Compound; Space group; Case; Theory; Remark; Result
Ir2PdGe3; P4/mmm; -; HSE12+SOC; -; calculated band gap Eg 0.00 eV
CdSiF6; R-3; -; HSE06 hybrid DFT; -; average volume per atom 13.3 Å3/atom
Li2SrSnTe4; I-42m; -; DFT-LDA; -; enthalpy of formation -0.85 eV per atom
Fr6Te2SeS; P3; -; PET-MAD-S 1.6 (machine-learned potential); -; "G_VRH 4.55 GPa; E_VRH 12.23 GPa; maximum zone-centre vibrational frequency of the computational cell 246.0 cm⁻¹; VRH Poisson's ratio 0.344; polycrystalline P-wave velocity 1.784 km/s; transverse sound velocity vt of the polycrystalline aggregate 0.870 km/s"
ordered Hg0.2Cd0.8S0.2Te0.8; R3m; -; Stillinger-Weber (force field); without LO-TO splitting; highest Γ-point phonon frequency 331 cm⁻¹
Pd2Cu2Sn; I4mm; on the lattice of Au2Cu2Sn; DFT (PBEsol); -; lowest optical phonon frequency at Γ (imaginary shown as negative) 63.82 cm⁻¹
Na2CaGeCl6; R3; 0.5 GPa; DFT (PBEsol); -; static relative permittivity 11.2
PtRh2; I4/mmm; -; DFT (PBEsol); -; enthalpy of formation -0.02 eV per atom
TiNi2P2; I4/mmm; in the ScNi2P2 lattice; DFT-LDA; -; density of states within about 0.2 eV of the Fermi energy 0.482 states/eV per atom
LuSb2O4Cl; P4/mmm; (100) biaxial strain, ε∥ = +2.4%, ε⊥ = 0; MS0; -; "energy relative to the unstrained structure 6.299 meV/atom; mean biaxial stress (tension positive) 3.161 GPa"
GaAlNP; P3m1; -0.75% uniaxial deformation along [11-20]; SevenNet-l3i5 (machine-learned potential); -; "energy relative to the unstrained structure 0.266 meV/atom; uniaxial stress (tension positive) -0.729 GPa"
In2S; Cmcm; -4.5% biaxial strain parallel to (001); DFT (PBEsol); without LO-TO splitting; highest Γ-point phonon frequency 224 cm⁻¹
ordered W0.5Mo1.5Ta; Cmm2; -; r2SCAN meta-GGA; -; "density of states within about 0.2 eV of the Fermi energy 0.530 states/eV per atom; direction-averaged Drude plasma frequency 6.606 eV; ρ × λ (directional average) 8.986 10⁻¹⁶ Ω m²"
YTi2N3; I4/mmm; 6 GPa; HSE06 hybrid DFT; -; density of states within about 0.2 eV of the Fermi energy 0.276 states/eV per atom
ordered Mg0.75Hg0.25Se0.5Te0.5; R3m; -; LDA+U; -; orientationally averaged effective hole mass (harmonic average) 0.164 m_0
Sb2CrO2S3; I4/mmm; -; DFT (PBEsol); -; "density of states within about 0.2 eV of the Fermi energy 0.525 states/eV per atom; degree of spin polarisation around EF 26.49 %; G_VRH 46.42 GPa; E_VRH 120.2 GPa; C11 169.4 GPa; C12 102.4 GPa"